{"compound": "F-covered GaN(0001) having three F atoms for each four uppermost Ga", "system": "ligand transfer F* + Hacac → acac* + HF, which hands acac to a top Ga atom (originally bonded to 3 N and 3 F), periodic surface cell, 1.40 nm² in area", "method": "r2SCAN+rVV10", "remark": "other bonds change too; the polar slab has an unscreened field", "O-Ga distance of the newly formed bond in the product [Å]": 1.91}